Simulation summary

r²SCAN gives monoclinic Bi$_4$Sc$_2$Ba$_3$ (C2/m) a unit cell dimension a of 15.81 Å, a b lattice parameter of 4.952 Å, a lattice parameter c of 10.80 Å, a density of 6.215 g/cm^3, an avg. NN distance r$_{NN}$ of 3.078 Å and an interaxial angle β in the conventional cell of 122.4 °.
HSE06 predicts that monoclinic RhIrP$_4$ (Pc) has an average distance from Rh to its 6 nearest neighbors of 2.354 Å and an average distance from Ir to its 6 nearest neighbors of 2.358 Å.